Calculated properties

crystal; space group; system; method; result
GeBr4; P-43m; +4.5% biaxial strain in the (001) plane; SevenNet-0+D3(BJ) (machine-learned potential); "energy relative to the unstrained cell 3.838 meV/atom; mean in-plane stress, positive in tension 0.359 GPa"
cubic LuYOsMg; F-43m; uniaxial strain ∥ [110]: +1.6%, transverse dimensions constant; PET-OMat-S (machine-learned potential); "energy relative to the unstrained cell 2.117 meV/atom; uniaxial stress, positive in tension 1.945 GPa"
Zn8S7Te; P3m1; +2.4% uniaxial strain along [11-20]; Stillinger-Weber (force field); "energy relative to the unstrained cell 4.323 meV/atom; uniaxial stress, positive in tension 2.764 GPa"
cubic perovskite KNbO3; -; ε_[111] = +1.2%, uniaxial; r2SCAN meta-GGA; "energy relative to the unstrained cell 1.333 meV/atom; uniaxial stress, positive in tension 3.110 GPa"
Pb6S3SeTe2; C2/m; -0.8% uniaxial strain along [100]; PET-OMAD-S (machine-learned potential); "energy relative to the unstrained cell 0.188 meV/atom; uniaxial stress, positive in tension -0.254 GPa"
orthorhombic Ga5AlAs6; C222; (001) plane strained biaxially by -2%; MACE-MPA-0 (machine-learned potential); "energy relative to the unstrained cell 5.385 meV/atom; mean in-plane stress, positive in tension -1.851 GPa"
hexagonal ordered Na0.75Li0.25S; P-6m2; ε_[0001] = -3%, uniaxial; DFT (PBE); "energy relative to the unstrained cell 3.265 meV/atom; uniaxial stress, positive in tension -1.504 GPa"
hexagonal CsLuS2; P63/mmc; (0001) plane strained biaxially by +1.5%; PET-OMAD-S+D3(BJ) (machine-learned potential); "energy relative to the unstrained cell 2.903 meV/atom; mean in-plane stress, positive in tension 1.117 GPa"
trigonal ordered Mg0.25Cd0.5Zn0.25O; P3m1; (10-10) plane strained biaxially by +1.2%; DFT (PBE); "energy relative to the unstrained cell 1.719 meV/atom; mean in-plane stress, positive in tension 1.627 GPa"
monoclinic ScGa3O6; Cm; (001) in-plane biaxial strain of +3%, no out-of-plane cell relaxation; r2SCAN meta-GGA; "energy relative to the unstrained cell 12.20 meV/atom; mean in-plane stress, positive in tension 4.618 GPa"
α-quartz SiO2; P3221; (11-20) plane strained biaxially by -0.75%; PBE+D3(BJ); "energy relative to the unstrained cell 0.490 meV/atom; mean in-plane stress, positive in tension -0.832 GPa"
monoclinic ordered In0.25Ga0.25Al0.5N; Cm; (001) plane strained biaxially by +2%; SevenNet-0 (machine-learned potential); "energy relative to the unstrained cell 8.860 meV/atom; mean in-plane stress, positive in tension 5.684 GPa"
orthorhombic Cs2PbSnI6; Pmc21; (001) in-plane biaxial strain of +1.5%, no out-of-plane cell relaxation; PET-OMAD-S+D3(BJ) (machine-learned potential); "energy relative to the unstrained cell 2.029 meV/atom; mean in-plane stress, positive in tension 0.519 GPa"
monoclinic ordered Cd0.5Zn0.5O; Cm; (001) plane strained biaxially by +2%; PET-MAD-S 1.6 (machine-learned potential); "energy relative to the unstrained cell 2.063 meV/atom; mean in-plane stress, positive in tension 1.157 GPa"
trigonal ordered WS0.5Se0.5Te; P3m1; (0001) in-plane biaxial strain of +3%, no out-of-plane cell relaxation; SevenNet-0+D3(BJ) (machine-learned potential); "energy relative to the unstrained cell 19.76 meV/atom; mean in-plane stress, positive in tension 4.702 GPa"
Ba2SrTi3O9; P3m1; +2% uniaxial strain along [1-100]; DFT (PBE); "energy relative to the unstrained cell 1.069 meV/atom; uniaxial stress, positive in tension 1.354 GPa"